{"compound": "alpha-cristobalite SiO₂ (101) surface, single silanol coverage 4.9 /nm²", "system": "reaction O-Cu(dmap)* + N2H4 → O-Cu(NHNH2)* + Hdmap (co-reactant's ligand exchange; following O-H* + Cu(dmap)2 → O-Cu(dmap)* + Hdmap; the grafted Cu is bonded to one O and one OH of the surface; dmap = 1-dimethylamino-2-propoxo), surface cell area 1.63 nm²", "method": "r²SCAN+rVV10", "remark": "the reference surface relaxed to a lower form", "transition-state interatomic distance of the H–O bond made in the reaction [angstrom]": 1.39, "transition-state interatomic distance of the Cu–N bond made in the reaction [angstrom]": 1.99, "TS bond length of the N–H bond that is cleaved [angstrom]": 1.14, "TS bond length of the Cu–O bond that is cleaved [angstrom]": 2.83, "TS bond length of the Cu–N bond that is cleaved [angstrom]": 1.96, "νi(TS), lower bound [cm-1]": 125}